Calculated properties

SrPb4Se5 (Immm) by r2SCAN+rVV10 shifted to the HSE06 gap → calculated onset energy in excess of the band gap E_g 0.16 eV, optical absorption edge at 10 μm⁻¹ (direct transitions only) 2.11 eV, absorption coefficient at 589 nm from direct transitions 9.9 per μm, ideal solar cell efficiency for a 0.5 μm thick absorber with direct absorption only 28.9 %
CsRbMgSn (Amm2) by r2SCAN shifted to the HSE06 gap → calculated onset energy in excess of the band gap E_g 0.43 eV, optical absorption edge at 10 μm⁻¹ (direct transitions only) 1.49 eV, absorption coefficient at 589 nm from direct transitions 51 per μm, ideal solar cell efficiency for a 0.5 μm thick absorber with direct absorption only 10.7 %
Y2Mg3UN6 (C2/m) by r2SCAN shifted to the HSE06 gap → calculated onset energy in excess of the band gap E_g 0.18 eV, optical absorption edge at 10 μm⁻¹ (direct transitions only) 3.57 eV, absorption coefficient at 589 nm from direct transitions 0.00 per μm, ideal solar cell efficiency for a 0.5 μm thick absorber with direct absorption only 7.7 %
TiCl3 (C2/m) by r2SCAN+U+rVV10 shifted to the HSE06 gap → calculated onset energy in excess of the band gap E_g 0.07 eV, optical absorption edge at 10 μm⁻¹ (direct transitions only) 4.53 eV, absorption coefficient at 589 nm from direct transitions 0.00 per μm, ideal solar cell efficiency for a 0.5 μm thick absorber with direct absorption only 7.3 %
Ba2Zn2P3 (C2/m) by r2SCAN+rVV10 shifted to the HSE06 gap → calculated onset energy in excess of the band gap E_g 0.38 eV, optical absorption edge at 10 μm⁻¹ (direct transitions only) 2.06 eV, absorption coefficient at 589 nm from direct transitions 11 per μm, ideal solar cell efficiency for a 0.5 μm thick absorber with direct absorption only 14.2 %
Pb6In10S21 (C2/m) by r2SCAN shifted to the HSE06 gap → calculated onset energy in excess of the band gap E_g 0.25 eV, optical absorption edge at 10 μm⁻¹ (direct transitions only) 2.62 eV, absorption coefficient at 589 nm from direct transitions 1.9 per μm, ideal solar cell efficiency for a 0.5 μm thick absorber with direct absorption only 20.8 %
PaMnH6 (R-3m) by r2SCAN shifted to the HSE06 gap → calculated onset energy in excess of the band gap E_g 0.53 eV, optical absorption edge at 10 μm⁻¹ (direct transitions only) 1.94 eV, absorption coefficient at 589 nm from direct transitions 61 per μm, ideal solar cell efficiency for a 0.5 μm thick absorber with direct absorption only 17.3 %
Sr2CaBi2 (Ibam) by r2SCAN shifted to the HSE06 gap with spin–orbit coupling → calculated onset energy in excess of the band gap E_g 0.36 eV, optical absorption edge at 10 μm⁻¹ (direct transitions only) 1.57 eV, absorption coefficient at 589 nm from direct transitions 30 per μm, ideal solar cell efficiency for a 0.5 μm thick absorber with direct absorption only 15.6 %
CeAg2UO2Te2 (P4mm) by r2SCAN shifted to the HSE06 gap → calculated onset energy in excess of the band gap E_g 0.08 eV, optical absorption edge at 10 μm⁻¹ (direct transitions only) 1.03 eV, absorption coefficient at 589 nm from direct transitions 13 per μm, ideal solar cell efficiency for a 0.5 μm thick absorber with direct absorption only 27.5 %
NaTc12Br25 (P-1) by r2SCAN+rVV10 shifted to the HSE06 gap → calculated onset energy in excess of the band gap E_g 0.14 eV, optical absorption edge at 10 μm⁻¹ (direct transitions only) 1.98 eV, absorption coefficient at 589 nm from direct transitions 11 per μm, ideal solar cell efficiency for a 0.5 μm thick absorber with direct absorption only 23.9 %
Na4USe5 (I4/m) by r2SCAN+rVV10 shifted to the HSE06 gap → calculated onset energy in excess of the band gap E_g 0.11 eV, optical absorption edge at 10 μm⁻¹ (direct transitions only) 1.83 eV, absorption coefficient at 589 nm from direct transitions 37 per μm, ideal solar cell efficiency for a 0.5 μm thick absorber with direct absorption only 27.0 %
Sr10Fe5WMo4O30 (P-1) by r2SCAN+U shifted to the HSE06 gap → calculated onset energy in excess of the band gap E_g 0.46 eV, optical absorption edge at 10 μm⁻¹ (direct transitions only) 1.14 eV, absorption coefficient at 589 nm from direct transitions 2.6 per μm, ideal solar cell efficiency for a 0.5 μm thick absorber with direct absorption only 14.0 %
SrMn2As2 (I4/mmm) by r2SCAN shifted to the HSE06 gap → calculated onset energy in excess of the band gap E_g 0.34 eV, optical absorption edge at 10 μm⁻¹ (direct transitions only) 1.70 eV, absorption coefficient at 589 nm from direct transitions 18 per μm, ideal solar cell efficiency for a 0.5 μm thick absorber with direct absorption only 22.9 %
Ba4PuCl10 (I4/m) by r2SCAN+rVV10 shifted to the HSE06 gap → calculated onset energy in excess of the band gap E_g 0.05 eV, optical absorption edge at 10 μm⁻¹ (direct transitions only) 2.49 eV, absorption coefficient at 589 nm from direct transitions 4.4 per μm, ideal solar cell efficiency for a 0.5 μm thick absorber with direct absorption only 22.0 %
K2AsH (Cmcm) by r2SCAN+rVV10 shifted to the HSE06 gap → calculated onset energy in excess of the band gap E_g 0.15 eV, optical absorption edge at 10 μm⁻¹ (direct transitions only) 2.63 eV, absorption coefficient at 589 nm from direct transitions 2.9 per μm, ideal solar cell efficiency for a 0.5 μm thick absorber with direct absorption only 20.1 %
BaMnH2Cl8 (C2/m) by r2SCAN+U+rVV10 shifted to the HSE06 gap → calculated onset energy in excess of the band gap E_g 0.02 eV, optical absorption edge at 10 μm⁻¹ (direct transitions only) 2.69 eV, absorption coefficient at 589 nm from direct transitions 1.2 per μm, ideal solar cell efficiency for a 0.5 μm thick absorber with direct absorption only 18.4 %
germanium ditelluride (I-42d) by r2SCAN+rVV10 shifted to the HSE06 gap → calculated onset energy in excess of the band gap E_g 0.96 eV, optical absorption edge at 10 μm⁻¹ (direct transitions only) 1.83 eV, absorption coefficient at 589 nm from direct transitions 30 per μm, ideal solar cell efficiency for a 0.5 μm thick absorber with direct absorption only 9.7 %
uranyl bromide (Pnma) by r2SCAN shifted to the HSE06 gap with spin–orbit coupling → calculated onset energy in excess of the band gap E_g 0.00 eV, optical absorption edge at 10 μm⁻¹ (direct transitions only) 2.38 eV, absorption coefficient at 589 nm from direct transitions 0.00 per μm, ideal solar cell efficiency for a 0.5 μm thick absorber with direct absorption only 16.4 %
BaPb3S4 (Cmmm) by r2SCAN shifted to the HSE06 gap with spin–orbit coupling → calculated onset energy in excess of the band gap E_g 0.21 eV, optical absorption edge at 10 μm⁻¹ (direct transitions only) 1.87 eV, absorption coefficient at 589 nm from direct transitions 18 per μm, ideal solar cell efficiency for a 0.5 μm thick absorber with direct absorption only 19.2 %
KLi2Bi (Pmmn) by r2SCAN+rVV10 shifted to the HSE06 gap → calculated onset energy in excess of the band gap E_g 0.53 eV, optical absorption edge at 10 μm⁻¹ (direct transitions only) 2.32 eV, absorption coefficient at 589 nm from direct transitions 7.0 per μm, ideal solar cell efficiency for a 0.5 μm thick absorber with direct absorption only 20.8 %
CeZrSe4 (C2/m) by r2SCAN+rVV10 shifted to the HSE06 gap → calculated onset energy in excess of the band gap E_g 0.38 eV, optical absorption edge at 10 μm⁻¹ (direct transitions only) 2.26 eV, absorption coefficient at 589 nm from direct transitions 5.0 per μm, ideal solar cell efficiency for a 0.5 μm thick absorber with direct absorption only 19.5 %
Tb6RhBr10 (P-1) by r2SCAN+rVV10 shifted to the HSE06 gap (remark: 4f levels left out) → calculated onset energy in excess of the band gap E_g 0.09 eV, optical absorption edge at 10 μm⁻¹ (direct transitions only) 1.51 eV, absorption coefficient at 589 nm from direct transitions 13 per μm, ideal solar cell efficiency for a 0.5 μm thick absorber with direct absorption only 10.4 %
CrZrO4 (P2/c) by r2SCAN+U shifted to the HSE06 gap → calculated onset energy in excess of the band gap E_g 0.01 eV, optical absorption edge at 10 μm⁻¹ (direct transitions only) 3.00 eV, absorption coefficient at 589 nm from direct transitions 0.00 per μm, ideal solar cell efficiency for a 0.5 μm thick absorber with direct absorption only 15.8 %
LaAc5P6 (C2/m) by r2SCAN+rVV10 shifted to the HSE06 gap → calculated onset energy in excess of the band gap E_g 0.20 eV, optical absorption edge at 10 μm⁻¹ (direct transitions only) 0.92 eV, absorption coefficient at 589 nm from direct transitions 22 per μm, ideal solar cell efficiency for a 0.5 μm thick absorber with direct absorption only 12.2 %
Li2UPuBr8 (P2/m) by r2SCAN+U shifted to the HSE06 gap → calculated onset energy in excess of the band gap E_g 0.04 eV, optical absorption edge at 10 μm⁻¹ (direct transitions only) 1.69 eV, absorption coefficient at 589 nm from direct transitions 0.0088 per μm, ideal solar cell efficiency for a 0.5 μm thick absorber with direct absorption only 6.2 %
Rb3Ac3PuS8 (R-3m) by r2SCAN+rVV10 shifted to the HSE06 gap → calculated onset energy in excess of the band gap E_g 0.17 eV, optical absorption edge at 10 μm⁻¹ (direct transitions only) 4.09 eV, absorption coefficient at 589 nm from direct transitions 0.073 per μm, ideal solar cell efficiency for a 0.5 μm thick absorber with direct absorption only 15.5 %
YCu2ScO2Se2 (P4mm) by r2SCAN shifted to the HSE06 gap → calculated onset energy in excess of the band gap E_g 0.15 eV, optical absorption edge at 10 μm⁻¹ (direct transitions only) 2.86 eV, absorption coefficient at 589 nm from direct transitions 0.00 per μm, ideal solar cell efficiency for a 0.5 μm thick absorber with direct absorption only 14.1 %
C12H12N2Te2 (P-1) by r2SCAN+rVV10 shifted to the HSE06 gap → calculated onset energy in excess of the band gap E_g 0.02 eV, optical absorption edge at 10 μm⁻¹ (direct transitions only) 2.98 eV, absorption coefficient at 589 nm from direct transitions 0.00 per μm, ideal solar cell efficiency for a 0.5 μm thick absorber with direct absorption only 17.0 %
K3Ac2PuO6 (C2/m) by r2SCAN shifted to the HSE06 gap → calculated onset energy in excess of the band gap E_g 0.33 eV, optical absorption edge at 10 μm⁻¹ (direct transitions only) 5.79 eV, absorption coefficient at 589 nm from direct transitions 0.00 per μm, ideal solar cell efficiency for a 0.5 μm thick absorber with direct absorption only 9.1 %
LaPdBr (P-3m1) by r2SCAN+rVV10 shifted to the HSE06 gap → calculated onset energy in excess of the band gap E_g 0.11 eV, optical absorption edge at 10 μm⁻¹ (direct transitions only) 1.13 eV, absorption coefficient at 589 nm from direct transitions 42 per μm, ideal solar cell efficiency for a 0.5 μm thick absorber with direct absorption only 28.5 %
Li2CaNpTe4 (P2/m) by r2SCAN+rVV10 shifted to the HSE06 gap → calculated onset energy in excess of the band gap E_g 0.30 eV, optical absorption edge at 10 μm⁻¹ (direct transitions only) 1.71 eV, absorption coefficient at 589 nm from direct transitions 16 per μm, ideal solar cell efficiency for a 0.5 μm thick absorber with direct absorption only 24.4 %
Cu3AuS2 (P1) by r2SCAN shifted to the HSE06 gap → calculated onset energy in excess of the band gap E_g 0.58 eV, optical absorption edge at 10 μm⁻¹ (direct transitions only) 2.41 eV, absorption coefficient at 589 nm from direct transitions 5.0 per μm, ideal solar cell efficiency for a 0.5 μm thick absorber with direct absorption only 16.2 %